Computed values

DD-RSH-CAM gives an O vacancy defect in Bi3B5O12 (space group #62) (Wyckoff position 4c at (0.34, 0.25, 0.15)) an E(2+/0) - E_VBM of 3.31 eV, an E_CBM - E(2+/0) of 2.60 eV, an E(0/-) - E_VBM of 4.69 eV, an E_CBM - E(0/-) of 1.22 eV, an E(-/2-) - E_VBM of 4.72 eV and an E_CBM - E(-/2-) of 1.19 eV.
r2SCAN+rVV10 with HSE06 band edges predicts that Dy incorporated on the Ge sublattice in β-germanium diselenide (space group #14) (Wyckoff site 4e at 0.17, 0.15, 0.28, growth conditions giving the lowest defect formation energy) has a formation energy with the Fermi level at midgap of 1.81 eV.
r2SCAN meta-GGA gives a (110) slab of MgSnP2 (space group #122) (MgSnP2-terminated, with MgSnP2 beneath) a depth of empty surface states below the conduction band minimum of 0.44 eV and a direction-averaged surface stress (tensile positive) of 0.5 N/m.
HSE06 hybrid DFT predicts that a (21-31) slab of Sr6Rh5O15 (space group #155) (Sr-terminated, with SrO, half a layer of O, O, Rh, O (out of SrO), O, RhO (out of RhO2) and SrO beneath, from the bulk band edges) has an E_vac − E_CBM of 2.56 eV.
HSE06 hybrid DFT predicts that a (10-14) slab of ordered Hg0.5Cd0.5Te (space group #160) (terminated by half a layer of HgCd, with 2 Te beneath, from the bulk band edges) has an E_vac − E_CBM of 4.69 eV.
r2SCAN meta-GGA gives the (01-11) surface of Ba3SrNb2O9 (space group P-3m1) (ending in BaO over Ba and, on the other side, ending in Ba over O) a mean E_surf of 0.84 J/m2 and a mean direction-averaged surface stress (tensile positive) of 0.2 N/m.
r2SCAN meta-GGA gives a (010) slab of Ba2Pd5In4 (space group #69) (Ba2Pd-terminated, with 2 In beneath) an E_vac − E_F of 2.50 eV.
HSE06 hybrid DFT predicts that As on N's site next to interstitial F in wurtzite GaN (space group P63mc) (remark: As_N–F_i can rearrange into a lower defect; F_i can rearrange into a lower defect) has a binding energy E_b for E_F at midgap (energy cost of separating the pair) of -0.02 eV, a binding energy E_b for E_F at the CBM (energy cost of separating the pair) of -0.02 eV and a binding energy E_b for neutral pair from neutral constituents (energy cost of separating the pair) of 0.73 eV.